DFT results

Crystal & Space group & System & Functional & Result \\
\hline
α-aluminium oxide & R-3c, no. 167 & substitutional Zn impurity at the Al site paired with a substitutional Ga impurity at the Al site, defect charge of -1 & r2SCAN & Bader charge of one O atom 1.4 Å from the defect center -1.52 e; Bader charge of one O atom 1.5 Å from the defect center -1.52 e; Bader charge of one O atom 2.3 Å from the defect center -1.61 e; Bader charge of one O atom 2.4 Å from the defect center -1.64 e; O Bader charge (mean of 2 atoms, 2.6 Å from defect centre) -1.59 e; Bader charge of one Al atom 2.7 Å from the defect center 2.52 e \\
monoclinic hafnium dioxide & P2$_{1}$/c, no. 14 & substitutional Ca impurity at the Hf site paired with a substitutional C impurity at the O site, +2 charge state, on the oxygen site with 3 hafnium neighbors between 2.04 and 2.14 Å & r2SCAN & Bader charge of one O atom 2.9 Å from the defect center -1.34 e; Bader charge of one O atom 3.1 Å from the defect center -1.34 e; O Bader charge (mean of 2 atoms, 3.2 Å from defect centre) -1.33 e; Bader charge of one O atom 3.3 Å from the defect center -1.32 e; Bader charge of one O atom 3.5 Å from the defect center -1.30 e; Bader charge of one O atom 3.7 Å from the defect center -1.33 e \\